We ran r2SCAN on rhombohedral Sr-Mg-Ag-Sn compound SrMg₂Ag₂Sn₂ (space group #166) and found that its interband ε2 (3 eV) is 19 and its interband ε2 (5 eV) is 4.2.

We ran r2SCAN on orthorhombic calcium rhodium iridium boride (CaRhIr₂B₂) (space group #65) and found that its energy of formation is -0.7 eV/atom.

When Li2Ba2Cd (space group Immm) is calculated with r2SCAN, the magnetisation is 0.006 T and the spin polarisation at Fermi level is -38 %.

When cubic Ti-Cu-Ag-Zn compound TiCuAgZn (space group #216) is calculated with r2SCAN, the reflectance (450 nm) is 40 %, the reflectance (550 nm) is 40 %, the reflectance (633 nm) is 50 % and the reflectance (650 nm) is 49 %.